Computed values

DFT (PBEsol) run on MnFePtNi9 (space group Amm2) finished: net magnetic moment μ = 0.99 μB per atom
MACE-MPA-0+D3(BJ) (machine-learned potential) run on lutetium niobium oxide Lu3NbO7 (space group Cmmm) finished: bulk modulus B_0 = 173 GPa